{"compound": "Rb2Ag2SiS4", "space_group": "C2/c, monoclinic", "method": "r2SCAN+rVV10", "mean Bader charge (Rb) [e]": 0.82, "mean Bader charge (Ag) [e]": 0.35, "mean Bader charge (Si) [e]": 2.66, "mean Bader charge (S) [e]": -1.25}